Computed values

Crystal & Symmetry & Case & Functional & Remark & Result & observed \\
\hline
monoclinic Y$_{4}$AsP$_{2}$ & P2$_{1}$/m & - & rev-vdW-DF2 & - & density of states within about 0.4 eV of the Fermi level 0.589 states/eV per atom & - \\
tetragonal CaAuAl & P4/nmm & $\mathrm{In_{Al}}$ center, 1 out of 8 & HSE06 & - & density of states within about 0.4 eV of the Fermi level 0.368 states/eV per atom & - \\
tetragonal NiCu$_{3}$ & P4/mmm & - & PBEsol & - & density of states within about 0.4 eV of the Fermi level 0.760 states/eV per atom & - \\
tetragonal Mg$_{5}$RhAg & P4/mmm & neutral $\mathrm{V_{Mg}}$ center (11-fold site), 28-atom simulation cell & r²SCAN & - & density of states within about 0.4 eV of the Fermi level 0.374 states/eV per atom & - \\
trigonal Pt$_{2}$Si & P31m & $\mathrm{Pb_{Si}}$ center (9-fold site), 1 out of 9 & LDA & - & density of states within about 0.4 eV of the Fermi level 0.190 states/eV per atom & - \\
monoclinic TaNb$_{11}$ & P2/m & - & SOGGA11 & - & density of states within about 0.4 eV of the Fermi level 1.438 states/eV per atom & - \\
orthorhombic Nb$_{8}$RuAl$_{3}$C$_{4}$ & Imm2 & - & rSCAN & - & density of states within about 0.4 eV of the Fermi level 0.390 states/eV per atom & - \\
trigonal Mg$_{3}$CuAl$_{3}$Ge$_{2}$ & P31m & $\mathrm{Ni_{Ge}}$ center, 1 out of 6 & HSE06 & - & density of states within about 0.4 eV of the Fermi level 0.222 states/eV per atom & - \\
CuAl2-type FeSn$_{2}$ & - & - & rVV10 & not the ground state & density of states within about 0.4 eV of the Fermi level 0.602 states/eV per atom; spin polarisation near the Fermi level -27.64 %; largest spin moment on one atom 1.491 μB & ordered moment 1.6 μB (tetragonal, for Fe, neutron diffraction) \\
tetragonal PtNi$_{3}$CuAl$_{3}$ & P4mm & $\mathrm{Co_{Pt}}$ center, 1 out of 4 & PBEsol & - & density of states within about 0.4 eV of the Fermi level 0.468 states/eV per atom & - \\
TaNbNi2Al4 & Cm & W substituting for Ta, 1 in 4 & PBEsol & - & density of states within about 0.4 eV of the Fermi level 0.715 states/eV per atom & - \\
monoclinic La$_{4}$InGe & P2$_{1}$/m & neutral $\mathrm{La_{i}}$ center, 24-atom simulation cell & r²SCAN & - & density of states within about 0.4 eV of the Fermi level 0.986 states/eV per atom & - \\
monoclinic Ga$_{3}$Al$_{5}$N$_{7}$As & Cm & $\mathrm{Sn_{Ga}}$ center (site 1 of 3), 1 out of 6 & r2SCAN-L & - & density of states within about 0.4 eV of the Fermi level 0.077 states/eV per atom & - \\
MoVS3Te & P3m1 & Fe substituting for Mo (3-fold site), 1 in 6 & r2SCAN+rVV10 & - & density of states within about 0.4 eV of the Fermi level 0.349 states/eV per atom; spin polarisation near the Fermi level 14.64 %; net spin moment of the cell 7.656 μB; largest spin moment on one atom 2.449 μB & - \\
tetragonal WGe$_{2}$ & I4/mmm & - & optB88-vdW & - & density of states within about 0.4 eV of the Fermi level 0.308 states/eV per atom & - \\
tetragonal Ta$_{2}$Si & I4/mcm & $\mathrm{Mg_{Si}}$ center, x_Mg = 12.5% & r2SCAN+SOC & - & density of states within about 0.4 eV of the Fermi level 0.525 states/eV per atom & - \\